First-principles data

Al3BP3Sb (space group Amm2); r²SCAN; directional harmonic mean hole mass ⟨1/m_h*⟩⁻¹: 0.283 mₑ
Ir₁₀TaV (space group No. 12); PET-OMat-S (machine-learned potential); ΔH_f: -0.4 eV atom⁻¹
Al₂GaInSb₄ (space group No. 82); r²SCAN; lattice parameter a: 6.257 Å; c: 12.52 Å; volumetric mass density: 4.917 g/cc; mean distance to the closest neighbouring atom: 2.690 Å
GePtZn₂ (space group No. 194); GGA-PBEsol; frequency of the lowest Γ-point optical mode (negative values denote imaginary frequencies): 38.31 cm⁻¹
Ba₃In₂O₆ (space group No. 139), sheared by +1.5% between the [110] and [001] axes; GGA-PBEsol; calculated direct band gap: 1.496 eV
N₄Sc₃Zr (space group No. 65), lattice fixed to that of Sc₃TiN₄; r²SCAN; D(E) averaged from about 0.2 eV below to about 0.2 eV above E_F: 0.134 states/eV per atom
aluminium antimonide (space group No. 194), ε_biax = +1% in the (0001) plane; WC; D(E) averaged from about 0.2 eV below to about 0.2 eV above E_F: 0.377 states/eV per atom; ⟨v_F⟩: 8.174 10⁵ m/s
titanium disulphide (space group No. 136), P = 4 GPa; GFN1-xTB (tight binding) (remark: doubtful: it relaxed to a cell whose proportions differ from the given one's by over 8%); calculated band gap E_g: 0.1 eV; vs experiment: TiS2 (C6 (CdI2 type), P-3m1) at ambient pressure: optical gap 0.7 eV (298 K, near-stoichiometric, slightly Ti-rich)
Si3C (space group Imm2), -4.5% biaxial strain in the (001) plane, other dimensions held; r²SCAN; frequency of the lowest Γ-point optical mode (negative values denote imaginary frequencies): 56.16 cm⁻¹
GeSi5 (space group Imm2), at 2 GPa; HSE; calculated band gap E_g: 1.1 eV
Ga₂P₂Sr (space group No. 194); r²SCANh; calculated direct band gap: 1.301 eV
BaBr₂O₂SrZn (space group No. 8); r²SCAN; average high-frequency dielectric constant: 3.508; long-wavelength refractive index n_∞ averaged over polarisation directions: 1.873